Calculations on the (100) surface of LaZn4 (Cmcm) (9.4 Å film) with r²SCAN+SOC yield a work function of 3.86 eV. With r²SCAN+rVV10, we obtain for a 2D sheet of PtPdTe3S (P3m1) (2 monolayers) (remark: doubtful) a work function of 4.60 eV. Calculations on the (001) surface of RuIr (Pmma) (9.4 Å film) with r²SCAN yield a work function of 5.36 eV. Calculations on the (010) surface plane of Sr2CeIrO6 (P2_1/c) (8.8 Å thin film) with GGA-PBEsol yield a work function of 4.06 eV. Calculations on a (100) film of WPd3 (about 9 Å thick ({0001} on the underlying hexagonal axes), with Pt for the outermost Pd) with HSE12s yield a work function of 5.39 eV. With LDA, we obtain for the (110) surface of ScCo (Pm-3m) (8.7 Å film) (remark: doubtful) a work function of 4.27 eV. Calculations on the (11-20) surface plane of HfAuIn (P-6m2) (7.0 Å thin film) with HSE yield a work function of 4.33 eV. With SOGGA, we obtain for the (10-10) surface plane of Sc3Zn4Si2 (P-62m) (16.7 Å thin film) a work function of 3.35 eV. With HSE, we obtain for the (110) surface plane of Y5Cu4Ga (P4/mmm) (7.3 Å thin film) a work function of 3.28 eV. Calculations on the (100) surface plane of LaZnNiGe2 (I-4m2) (8.3 Å thin film) with vdW-DF2 yield a work function of 4.13 eV. With mBEEF, we obtain for the (11-20) surface of Li2UN2 (P-3m1) (6.9 Å film) a work function of 2.60 eV. Calculations on the (11-20) surface plane of Pt3Cu4 (R3m) (5.3 Å thin film) with r²SCAN yield a work function of 4.91 eV. With LDA, we obtain for the (11-20) surface plane of Pb2CdSn2S5 (R-3m) (6.1 Å thin film) a work function of 4.78 eV. Calculations on the (100) surface plane of SrRuNiSi2 (I-4m2) (6.0 Å thin film) with GGA-PBEsol yield a work function of 3.88 eV. With LDA, we obtain for the (110) surface plane of PdAgZn2 (Fm-3m) (10.8 Å thin film) a work function of 4.90 eV. Calculations on a thin film exposing the (11-20) face of Hf3TiP4 (thickness ≈ 7 Å) with r²SCAN yield a work function of 4.07 eV. Calculations on the (10-10) surface plane of Sc3Ir2Co (P-3m1) (11.6 Å thin film) with HISS (remark: doubtful) yield a work function of 3.30 eV. Calculations on the (001) surface plane of Pd5Se2 (C2/c) (10.9 Å thin film) with GGA-PBEsol yield a work function of 4.98 eV. Calculations on a thin film exposing the (010) face of CaMg2Cu2 (with a thickness of about 9 Å, orientation given in the ordered crystal's own axes) with HLE17 yield a work function of 3.67 eV. Calculations on the (010) surface plane of Hf2TiMoN2 (Amm2) (7.5 Å thin film) with optB88-vdW yield a work function of 3.94 eV. Calculations on the (100) surface plane of Pt5Cu4 (I4/mmm) (12.1 Å thin film) with GGA-PBEsol yield a work function of 5.02 eV. With r²SCAN, we obtain for a (100) film of CaMgGa2Al (about 11 Å thick, with In for the outermost Al) a work function of 4.04 eV. With HSE, we obtain for the (001) surface plane of HfB12 (Fm-3m) (11.0 Å thin film) a work function of 5.26 eV. With r²SCAN, we obtain for the (010) surface plane of Zr5TiZn6 (Cmmm) (13.8 Å thin film) a work function of 3.95 eV.